## low-density non-crystalline InGaZnO4 (mass density 5.24 g/cm³), O atom (bonded to 2 In and 1 Ga at 1.85 to 2.20 Å), defect-free, melt-quenched sample 2
LAK on r²SCAN geometries results
remark: such values missed their lab check; a learned potential made the glass
C_Q (e²qQ/h) of ¹⁷O: 4.61 MHz

## amorphous In-Ga-Zn-O (In:Ga:Zn = 5:1:6), O atom (bonded to 3 In and 1 Zn at 2.01 to 2.32 Å), defect-free, melt-quenched sample 4
r²SCAN with semicore states results
remark: such values missed their lab check; a learned potential made the glass
C_Q (e²qQ/h) of ¹⁷O: 3.81 MHz